| Formula | Space group | Functional | Single-crystal elastic constant C33 [GPa] | Single-crystal elastic constant C44 [GPa] | Poisson's ratio (Voigt–Reuss–Hill average) | Speed of sound (longitudinal, polycrystalline) [km s⁻¹] | Transverse elastic wave velocity in the polycrystal [km s⁻¹] | Debye characteristic temperature from elastic data [K] |
|---|---|---|---|---|---|---|---|---|
| NbSi₄C₅ | I4̄ | DFT (PBEsol) | 314.7 | 131.5 | 0.297 | 9.226 | 4.960 | 739.8 |
| NaBiSeTe | R3m | DFT (PBEsol) | 42.99 | 19.38 | 0.260 | 3.058 | 1.741 | 187.3 |